{"formula": "lepidocrocite (FeHO₂)", "sg": "Cmcm, No. 63", "xc": "r2SCAN+U", "electron mass (along a) [m_e]": 1.2, "electron mass (along b) [m_e]": 14}
{"formula": "C₆H₆N₄O₂", "sg": "P1̄, No. 2", "xc": "r2SCAN+rVV10", "mean Bader basin volume (C) [Å³]": 7.4, "mean Bader basin volume (H) [Å³]": 3.7, "mean Bader basin volume (O) [Å³]": 15.9, "mean Bader basin volume (N) [Å³]": 15.4}